DFT results

Calculations on an interstitial Mg atom (Mgᵢ) in baddeleyite (zirconia) (in the energetically most favorable arrangement on its migration route) with HSE06 (remark: a rival form or path lies close; not checked against measurements) yield a minimum principal component of the elastic dipole tensor, charge state +2, Fermi level at the valence band maximum (positive for expansion) of -1.3 eV, an intermediate principal double-force moment of the defect (elastic dipole, positive = expansive), charge +2, Fermi level at the top of the valence band of 10.6 eV and a P_1 in the +2 charge state for E_F = E_v (elastic dipole principal values ordered P_1 ≥ P_2 ≥ P_3, positive for dilatation of the crystal) of 17.7 eV.
With r2SCAN+rVV10, we obtain for single Cs atom on suspended monolayer h-BN with a six-atom nanopore (one ring missing), 6 rim atoms each saturated by one H (adsorption geometry, 72-atom sheet under periodic boundary conditions) an E_HOMO − E_vac (atom side) of -2.28 eV and a bottom empty electronic level, measured from the vacuum level on the side where the atom sits of -1.63 eV.
With LAK on r2SCAN geometries, we obtain for an O atom (bonded to 4 In; 2.69 Å from the defect) at an O vacancy holding one H (charge +1; as H on metal; the missing O was bonded to 4 In; nearest metals In at 2.1 Å, In at 2.2 Å, In at 2.3 Å, In at 2.6 Å and In at 3.5 Å) in a-In–Ga–Zn–O with cation ratio In:Ga:Zn = 10:1:1 (remark: such values missed their lab check; a learned potential made the glass) a ¹⁷O QCC (C_Q) of 2.23 MHz.
Calculations on the gas-phase dissociative ionization e⁻ + HCOOMe → O2CH⁺ (rearranged) + CH3 + 2 e⁻ (parent molecule: methyl formate) with PBE0-D3(BJ)//ωB97X-D3(BJ) yield a reaction threshold energy from thermochemistry at 0 K of 11.32 eV.
With ωB97M-V//ωB97X-D3(BJ), we obtain for gaseous YMe (name: methylyttrium) an Y 5s contribution to the hole orbital after ionisation without geometry relaxation of 82 %, an Y 4d contribution to the hole orbital after ionisation without geometry relaxation of 11 %, a fraction of the orbital vacated by vertical ionization not spanned by the occupied free-atom shells of 6 % and a r.m.s. radius of the orbital that loses an electron on vertical ionisation of 2.2 Å.
Calculations on the gas-phase reaction Ta(NEtMe)5 → Ta(NEtMe)4 + NEtMe with r2SCAN-D4//PBE0-D3(BJ) (remark: not checked against measurements) yield a bond dissociation enthalpy at 298 K of 267.0 kJ/mol.
With HSE06-D3(BJ)//r2SCAN+rVV10, we obtain for the etch reaction YF3(s) + HCOOH(g) → YF2(HCOO)(g) + HF(g) of YF₃(s) (Pnma) (remark: only r2SCAN+rVV10 has a lab check's verdict) a net reaction energy per atom removed of 4.09 eV.
With scalar-relativistic ωB97M-V, we obtain for an isolated Ca⁰–Sn⁰ atom pair (lowest electronic state found, relative to the separated-atom limit) (remark: not checked against measurements) a pair interaction energy at an interatomic distance of 1.2 Å of 76.70 eV, a pair interaction energy at an interatomic distance of 1.3 Å of 52.67 eV, a pair interaction energy at an interatomic distance of 1.4 Å of 36.16 eV, a pair interaction energy at an interatomic distance of 1.5 Å of 24.92 eV, a pair interaction energy at an interatomic distance of 1.6 Å of 17.27 eV and a pair interaction energy at an interatomic distance of 1.8 Å of 8.478 eV.
Calculations on a Ga atom (bonded to 4 O; 3.54 Å from the defect) at interstitial H (charge -1; as H on metal; nearest metals Ga at 1.5 Å, Ga at 3.0 Å, In at 3.0 Å, Ga at 3.1 Å and Ga at 3.2 Å) in a-InGaO (In:Ga = 3:1) with r2SCAN (remark: not checked against measurements; a learned potential made the glass; usually not the lowest form at this charge; without the cell's charged background, about 0.2 eV higher per unit of positive charge; with the core hole its sign may differ) yield a Ga 1s XPS binding energy shift (initial-state approximation) referenced to the mean of all Ga sites in the defect-free film of -0.01 eV and a change in the atom's initial-state Ga 1s binding energy on introducing the defect of -0.03 eV.
Calculations on zinc blende GaN with compensating cation and N vacancies on 2.08% and 2.08% of their respective sites (unstrained Ga₄₇N₄₇ supercell) with r2SCAN (remark: not checked against measurements; sensitive to the k-mesh or electronic state) yield a total energy relative to the wurtzite structure of 19.9 meV per formula unit.
Calculations on I⁻ production by DEA to gas-phase RhI(CO)₃ with Rh(CO)₃ as the neutral fragment with r2SCAN-D4//ωB97X-D3(BJ) (remark: not checked against measurements) yield a reaction threshold energy from thermochemistry at 0 K of -0.30 eV.
With HSE06, we obtain for Nb-doped polar orthorhombic (Pca2_1) Hf₀.₅Zr₀.₅O₂ with Nb on 12.5% of the cation sites and compensating vacancies on 3.12% of the cation sites (0 GPa, Zr₁₄Hf₁₃Nb₄O₆₄ quasirandom supercell, single configuration) (remark: not checked against measurements) a B_VRH of 158 GPa and a G_H of 97 GPa.
With r2SCAN + Boltzmann transport with a constant mean free path, we obtain for SrSi2 (P4332) (r2SCAN structure) (remark: this method missed its lab check; its Fermi surface is small, so slight doping could change this greatly; it has a gap, or nearly one, in some functional, so may be no metal) a 1/(e·abs(mean R_H)) at 295 K of 0.0264 ×10²² cm⁻³ and a μ_H/λ at 295 K (mean free path λ in nm) of 8.60 cm²/Vs.
With PBEsol, we obtain for the band of the Co-S stretch of S bonded to C and three Co (mixed with the motion of the slab's own bonds; one mode per cell) at the reacting site after the step EtSH → SEt* + H* (EtSH dissociates at a bond to H) on adsorbate-free Co(0001) (0.8 nm² surface cell) (remark: such values missed their lab check in r2SCAN+rVV10; the product may have lower forms) an ω_harm of 343 cm^-1.
Calculations on the gas-phase reaction Rh(Me-amd)(cod) → Rh(cod) + Me-amd (Me-amd: N,N'-dimethylacetamidinato, cod: 1,5-cyclooctadiene) with r2SCAN-D4//PBE0-D3(BJ) (remark: not checked against measurements) yield a bond dissociation enthalpy at 298 K of 369.6 kJ/mol.
Calculations on the embedded four-layer slab with cubic stacking on (0001) in cadmium selenide (P6₃mc) (both boundaries taken together) with PBEsol on r2SCAN geometries (remark: not checked against measurements) yield a fault energy per unit area of -6.1 mJ/m².
With PBEsol, we obtain for Mg-doped monoclinic HfO₂ (P21/c) with Mg on 6.25% of cation sites and charge-compensating vacancies on 3.12% of O sites (0 GPa, Hf₃₀Mg₂O₆₂ quasirandom supercell, single configuration) an orientationally averaged static dielectric constant, clamped cell of 17.4, a lowest principal clamped static permittivity ε^S of 15.0, an intermediate principal static κ at fixed strain of 18.1 and a highest principal static relative permittivity at constant strain of 19.1.
With transition-state theory on PBE0-D3(BJ), we obtain for the gas-phase reaction Hf(NEtMe)4 + H2O → Hf(NEtMe)3(OH) + HNEtMe (remark: not checked against measurements; the reactants first form a complex; the barrier from the reactants' complex may be much higher) a lg(k′/s⁻¹) at 200 °C and 100 Pa coreactant partial pressure, pseudo-first-order of 3.9, a lg(k′/s⁻¹) at 300 °C and 100 Pa coreactant partial pressure, pseudo-first-order of 3.5 and a lg(k′/s⁻¹) at 400 °C and 100 Pa coreactant partial pressure, pseudo-first-order of 3.3.
With r2SCAN + T-matrix and Boltzmann transport, we obtain for an interstitial H atom (Hᵢ) in 2H-aluminum nitride (charge state +1, free-carrier scattering neglected, defect concentration 1 × 10²⁰ cm⁻³) (remark: this method missed its lab check on dopants that give free carriers; the defect's scattering is probably a little low; rough, as an atom is too loosely held to be harmonic) an average rate of phonon scattering by defects at 2 THz from bond-stiffness changes alone of 5.7 ns⁻¹, an average rate of phonon scattering by defects at 3 THz from bond-stiffness changes alone of 74 ns⁻¹, an average rate of phonon scattering by defects at 4 THz from bond-stiffness changes alone of 380 ns⁻¹, an average rate of phonon scattering by defects at 6 THz from bond-stiffness changes alone of 98 ns⁻¹, an average rate of phonon scattering by defects at 8 THz from bond-stiffness changes alone of 100 ns⁻¹ and an average rate of phonon scattering by defects at 12 THz from bond-stiffness changes alone of 130 ns⁻¹.
Calculations on the reaction O-H* + HfCpCl3 → O-HfCl3* + CpH (HfCpCl3 = trichloro(cyclopentadienyl)hafnium) on amorphous WO₃, OH coverage 4.1 nm⁻² (native WOx model) (10 Pa gas pressure, 1.46 nm² cell) with transition-state theory on r2SCAN+rVV10 (remark: this method missed its lab check on sticking probabilities; one patch of a glass that a learned potential made; with estimated vibrations) yield a log10 of the net turnover frequency in s⁻¹ at 150 °C, neglecting competing reactions of 2.1, a log10 of the net turnover frequency in s⁻¹ at 250 °C, neglecting competing reactions of 1.3, a log10 of the net turnover frequency in s⁻¹ at 350 °C, neglecting competing reactions of 0.7 and a log10 of the net turnover frequency in s⁻¹ at 450 °C, neglecting competing reactions of 0.3.
With r2SCAN, we obtain for heavily doped Si (Fd-3m) with N substituting for 1.85% of the host atoms (9.2×10²⁰ cm⁻³) (neutral dopant in a 3m configuration, repeated periodically, cell clamped at the dopant-free r2SCAN lattice, SO coupling ignored) (remark: not checked against measurements) a theoretical undoped host band gap of 0.779 eV.
Calculations on La,Gd-codoped polar orthorhombic (Pca2_1) HfO₂ with La on 6.25% and Gd on 6.25% of the cation sites and compensating vacancies on 3.12% of the O sites (0 GPa, Hf₂₈La₂Gd₂O₆₂ quasirandom supercell, single configuration) with PBEsol yield an orientationally averaged static dielectric constant, clamped cell of 24.8, a static dielectric constant for E ∥ a (long axis), clamped cell of 21.1, a clamped static relative permittivity along b of 25.4 and a polar-axis (c) static dielectric constant, strain-clamped of 28.0.
With ωB97X-D3(BJ), we obtain for gaseous SiOF(OH)⁻ (doublet, anion of: fluoro(hydroxo)oxosilicon) a shortest central atom–ligand distance d(Si–O) of 1.556 Å, a largest Si–O separation between centre and ligand of 1.701 Å, a distance between the silicon and fluorine atoms of 1.651 Å, a smallest fluorine–silicon–oxygen angle of 100 deg, a max. bond angle F-Si-O of 118 deg and an O-Si-O bond angle of 115 deg.
With optB86b-vdW, we obtain for an antiparallel bilayer of GaS on H-MoTe2 in AbA BaaB stacking (sites lettered from the bottom, anions in capitals, strained to a common lattice) (remark: not checked against measurements) an electrostatic potential offset between vacuum plateaus (top minus bottom) of 1.5 mV, an interlayer shear phonon frequency with the layers treated as rigid of 15.6 cm^-1 and a rigid-layer breathing mode frequency of 28.2 cm^-1.